First-principles data

Within transition-state theory on HSE06-D3(BJ)//r2SCAN+rVV10, the reaction O-H* + SiMe2(C2H4CF3)(NMe2) → O-SiMe2(C2H4CF3)* + HNMe2 (SiMe2(C2H4CF3)(NMe2) = (dimethylamino)dimethyl(3,3,3-trifluoropropyl)silane) on SiOCH, modeled as methylated amorphous SiO₂ with 2.8 Si-CH₃ and 1.4 OH per nm² (1.45 nm² cell, gas at 10 Pa) (remark: r2SCAN+rVV10 missed its lab check on sticking probabilities; one patch of a glass that a learned potential made; the slab may have a lower form) is found to have a log10 of the site-normalised net rate (s⁻¹) at 150 °C, parallel reactions not considered of -0.3, a log10 of the site-normalised net rate (s⁻¹) at 250 °C, parallel reactions not considered of -0.9, a log10 of the site-normalised net rate (s⁻¹) at 350 °C, parallel reactions not considered of -1.3 and a log10 of the site-normalised net rate (s⁻¹) at 450 °C, parallel reactions not considered of -1.6.
The reaction N-H* + Ru(EtCp)2 → N-Ru(EtCp)* + EtCpH (Ru(EtCp)2 = bis(ethylcyclopentadienyl)ruthenium) at a full inhibitor layer of pivalic acid (bound by tBuCOOH + NH2* → C5H9O2* + NH3; 3.4 per nm²), less one molecule per cell, on a-Si₃N₄ with 4.3 NH₂/nm² and 4.3 NH/nm² (1.16 nm² cell, gas at 10 Pa) was studied in transition-state theory on ωB97M-V//r2SCAN+rVV10 (remark: not checked against measurements; a higher saddle may lie on the way; its edge-sharing tetrahedra may be unusually reactive; one patch of a glass that a learned potential made; the slab has a lower form; with estimated vibrations), where its log10 of the site-normalised net rate (s⁻¹) at 150 °C, parallel reactions not considered equals -41.4, its log10 of the site-normalised net rate (s⁻¹) at 250 °C, parallel reactions not considered equals -33.7 and its log10 of the site-normalised net rate (s⁻¹) at 350 °C, parallel reactions not considered equals -28.5.
Within transition-state theory on r2SCAN+rVV10, the reaction benzotriazole → C6H4N3* + H* (by N-H scission) on non-crystalline Al₂O₃ with 7.2 surface OH groups per square nanometer (1.11 nm² cell, gas at 10 Pa) (remark: this method missed its lab check on sticking probabilities; a higher saddle may lie on the way; includes a surface proton's move; one patch of a glass that a learned potential made; other bonds change too; the product can fall back, so it assumes a further step that takes 1 s; the slab has a lower form; with estimated vibrations) is found to have a log10 of the site-normalised net rate (s⁻¹) at 150 °C, parallel reactions not considered of -5.6, a log10 of the site-normalised net rate (s⁻¹) at 250 °C, parallel reactions not considered of -5.0, a log10 of the site-normalised net rate (s⁻¹) at 350 °C, parallel reactions not considered of -6.4 and a log10 of the site-normalised net rate (s⁻¹) at 450 °C, parallel reactions not considered of -7.6.
Within transition-state theory on r2SCAN+rVV10, the reaction Hf(NMe2)4 → C8H23HfN4* + H* (by C-H scission; Hf(NMe2)4 = tetrakis(dimethylamido)hafnium) at a full inhibitor layer of 1-hexyne (bound by BuCCH → C6H9* + ½ H2; 5.4 per nm²) on bare W(110) surface (1.48 nm² cell, gas at 10 Pa) (remark: not checked against measurements; from a constrained structure, not a true saddle; the final products' energy is unknown; with estimated vibrations) is found to have a log10 of the site-normalised net rate (s⁻¹) at 150 °C, parallel reactions not considered of -53.3, a log10 of the site-normalised net rate (s⁻¹) at 250 °C, parallel reactions not considered of -44.4 and a log10 of the site-normalised net rate (s⁻¹) at 350 °C, parallel reactions not considered of -38.4.
Within transition-state theory on r2SCAN+rVV10, the reaction [C5H6O2]H* + Hf(NMe2)4 → [C5H6O2]Hf(NMe2)3* + HNMe2 (Hf(NMe2)4 = tetrakis(dimethylamido)hafnium) at a full inhibitor layer of acetylacetone (enol) (bound by Hacac → C5H7O2* + ½ H2; 2.5 per nm²), less one molecule per cell, on bare Ru(0001) surface (1.57 nm² cell, gas at 10 Pa) (remark: not checked against measurements; a higher saddle may lie on the way; an unconfirmed saddle; the separated products may be too high; with estimated vibrations) is found to have a log10 of the site-normalised net rate (s⁻¹) at 150 °C, parallel reactions not considered of 3.7, a log10 of the site-normalised net rate (s⁻¹) at 250 °C, parallel reactions not considered of 1.8 and a log10 of the site-normalised net rate (s⁻¹) at 350 °C, parallel reactions not considered of 0.5.
Within transition-state theory on rev-vdW-DF2//r2SCAN+rVV10, the reaction MoO2Cl2 → MoO2Cl2* (between the inhibitors) at a full inhibitor layer of 1-hexyne (bound by BuCCH → C6H9* + ½ H2; 5.9 per nm²), less one molecule per cell, on bare Mo(110) surface (1.54 nm² cell, gas at 10 Pa) (remark: not checked against measurements; from a constrained structure, not a true saddle; the top may be a constrained point on the way into the layer; with estimated vibrations) is found to have a log10 of the site-normalised net rate (s⁻¹) at 250 °C, parallel reactions not considered of -2.8, a log10 of the site-normalised net rate (s⁻¹) at 400 °C, parallel reactions not considered of -2.3 and a log10 of the site-normalised net rate (s⁻¹) at 550 °C, parallel reactions not considered of -1.9.
The reaction C4H9S* + H* → BuSH at a full inhibitor layer of butanethiol (bound by BuSH + OH* → C4H9S* + H2O; 3.3 per nm²) on non-crystalline HfO₂ with 6.7 surface OH groups per square nanometer (1.19 nm² cell) was studied in transition-state theory on ωB97M-V//r2SCAN+rVV10 (remark: r2SCAN+rVV10 missed its lab check on layers' densities and losses; one patch of a glass that a learned potential made), where its log10 of the site-normalised net rate (s⁻¹) at 150 °C, parallel reactions not considered equals -10.0, its log10 of the site-normalised net rate (s⁻¹) at 250 °C, parallel reactions not considered equals -4.6, its log10 of the site-normalised net rate (s⁻¹) at 350 °C, parallel reactions not considered equals -1.0 and its log10 of the site-normalised net rate (s⁻¹) at 450 °C, parallel reactions not considered equals 1.6.
The reaction Ru(C6H6)(chd) → Ru(chd)* + C6H6* (Ru(C6H6)(chd) = (benzene)(1,3-cyclohexadiene)ruthenium) at a full inhibitor layer of bis(dimethylamino)dimethylsilane (bound by SiMe2(NMe2)2 → SiC4H12N* + C2H6N*; 1.1 per nm²), less one molecule per cell, on bare TiN(100) slab (1.78 nm² cell, gas at 10 Pa) was studied in transition-state theory on optB88-vdW//r2SCAN+rVV10 (remark: not checked against measurements; a by-product's leaving isn't counted; from a constrained structure, not a true saddle; with estimated vibrations), where its log10 of the site-normalised net rate (s⁻¹) at 150 °C, parallel reactions not considered equals 4.2, its log10 of the site-normalised net rate (s⁻¹) at 250 °C, parallel reactions not considered equals 3.8 and its log10 of the site-normalised net rate (s⁻¹) at 350 °C, parallel reactions not considered equals 3.0.
Within transition-state theory on r2SCAN+rVV10, the reaction O-H* + Ru(PhEt)(Et-chd) → O-Ru(PhEt)(Et-chd·H)* (Ru(PhEt)(Et-chd) = (1-ethyl-1,4-cyclohexadiene)(ethylbenzene)ruthenium) on non-crystalline TiO₂ with 4.1 surface OH groups per square nanometer (1.46 nm² cell, gas at 10 Pa) (remark: this method missed its lab check on sticking probabilities; a higher saddle may lie on the way; a lower path may exist; crowded by its periodic images; one patch of a glass that a learned potential made; the product can fall back, so it assumes a further step that takes 1 s; the saddle covers only part of the step) is found to have a log10 of the site-normalised net rate (s⁻¹) at 150 °C, parallel reactions not considered of -0.4, a log10 of the site-normalised net rate (s⁻¹) at 250 °C, parallel reactions not considered of -2.4, a log10 of the site-normalised net rate (s⁻¹) at 350 °C, parallel reactions not considered of -4.6 and a log10 of the site-normalised net rate (s⁻¹) at 450 °C, parallel reactions not considered of -6.2.
Within transition-state theory on r2SCAN+rVV10, the reaction AlH3(NMe3) → AlH2(NMe3)* + H* (AlH3(NMe3) = trihydrido(trimethylamine)aluminium) on bare Cu(111) surface (0.88 nm² cell, gas at 10 Pa) (remark: this method missed its lab check on sticking probabilities; assumes that the H is carried off; no saddle was found) is found to have a log10 of the site-normalised net rate (s⁻¹) at 150 °C, parallel reactions not considered of 4.4, a log10 of the site-normalised net rate (s⁻¹) at 250 °C, parallel reactions not considered of 4.4, a log10 of the site-normalised net rate (s⁻¹) at 350 °C, parallel reactions not considered of 4.3 and a log10 of the site-normalised net rate (s⁻¹) at 450 °C, parallel reactions not considered of 4.3.